* indium trichloride (InCl3) (space group #12): HSE06+D3 G_H 6.54 GPa, Young's modulus (Voigt–Reuss–Hill average) 16.80 GPa, Poisson's ratio (Voigt–Reuss–Hill average) 0.285
* CuGa2PS2 (space group #119): PET-OMAD-S (machine-learned potential) G_H 36.61 GPa, Young's modulus (Voigt–Reuss–Hill average) 95.50 GPa, Poisson's ratio (Voigt–Reuss–Hill average) 0.304, aggregate compressional wave velocity V_P 5.460 km/s, polycrystalline shear wave velocity 2.896 km/s, Θ_D (elastic) 361.7 K
* In2GeSTe2 (space group P3m1): PET-OMAD-S (machine-learned potential) G_H 18.50 GPa, Young's modulus (Voigt–Reuss–Hill average) 49.61 GPa, elastic stiffness c11 79.66 GPa, elastic stiffness c12 39.77 GPa, elastic stiffness c13 43.19 GPa, elastic stiffness c33 60.13 GPa
* BaRu2BP (space group #107): PET-OMAD-S (machine-learned potential) G_H 52.38 GPa, Young's modulus (Voigt–Reuss–Hill average) 131.4 GPa, elastic stiffness c11 204.7 GPa, elastic stiffness c12 68.35 GPa, elastic stiffness c13 43.97 GPa, elastic stiffness c33 118.5 GPa
* Ag3Au3Cu (space group #44): PET-OMat-S (machine-learned potential) G_H 20.96 GPa, Young's modulus (Voigt–Reuss–Hill average) 59.20 GPa, highest Γ-point phonon frequency of the simulation cell 155.8 cm-1, Poisson's ratio (Voigt–Reuss–Hill average) 0.412, aggregate compressional wave velocity V_P 3.211 km/s, polycrystalline shear wave velocity 1.241 km/s
* TaNb3Co8Ga4 (space group Pm-3m): MACE-MPA-0 (machine-learned potential) G_H 56.38 GPa, Young's modulus (Voigt–Reuss–Hill average) 155.4 GPa, highest Γ-point phonon frequency of the simulation cell 250.1 cm-1, formation energy referenced to the Fm-3m phases of TaCo2Ga and NbCo2Ga -0.886 meV per atom, Poisson's ratio (Voigt–Reuss–Hill average) 0.378
* Co5Ni4Cu2Ag (space group #8): EAM (force field) G_H 54.09 GPa, Young's modulus (Voigt–Reuss–Hill average) 144.1 GPa, highest Γ-point phonon frequency of the simulation cell 301.4 cm-1, Poisson's ratio (Voigt–Reuss–Hill average) 0.332, aggregate compressional wave velocity V_P 4.899 km/s, polycrystalline shear wave velocity 2.456 km/s
* double perovskite CaHe2ZrF6: DFT-PBEsol G_H 24.26 GPa, Young's modulus (Voigt–Reuss–Hill average) 64.06 GPa, elastic stiffness c11 153.3 GPa, elastic stiffness c12 12.33 GPa, elastic stiffness c44 9.55 GPa
* ordered Ga0.4Al0.6P0.2Sb0.4As0.4 (space group #5): MACE-MPA-0 (machine-learned potential) G_H 31.04 GPa, Young's modulus (Voigt–Reuss–Hill average) 80.10 GPa, highest Γ-point phonon frequency of the simulation cell 371.8 cm-1, formation energy referenced to the Imm2 phases of Ga2Al3PAs4 and Ga2Al3PSb4 14.58 meV per atom, Poisson's ratio (Voigt–Reuss–Hill average) 0.290, Vickers hardness (empirical model) 4.687 GPa
* Hf2ZrRhAu2Al3 (space group #38): MACE-MPA-0 (machine-learned potential) G_H 54.46 GPa, Young's modulus (Voigt–Reuss–Hill average) 144.8 GPa, Poisson's ratio (Voigt–Reuss–Hill average) 0.329, aggregate compressional wave velocity V_P 4.521 km/s, polycrystalline shear wave velocity 2.283 km/s, Θ_D (elastic) 290.2 K
* BaCu2GaS4 (space group #121): PET-OMAD-S (machine-learned potential) G_H 24.26 GPa, Young's modulus (Voigt–Reuss–Hill average) 64.66 GPa, elastic stiffness c11 116.2 GPa, elastic stiffness c12 67.24 GPa, elastic stiffness c13 46.80 GPa, elastic stiffness c33 65.64 GPa
* Ir4Co6NiPtAl4 (space group #69): MACE-MPA-0 (machine-learned potential) G_H 65.80 GPa, Young's modulus (Voigt–Reuss–Hill average) 177.3 GPa, highest Γ-point phonon frequency of the simulation cell 306.3 cm-1, formation energy referenced to the Pmmm phases of Ir2Co3NiAl2 and Ir2Co3PtAl2 4.731 meV per atom, Poisson's ratio (Voigt–Reuss–Hill average) 0.348, aggregate compressional wave velocity V_P 4.842 km/s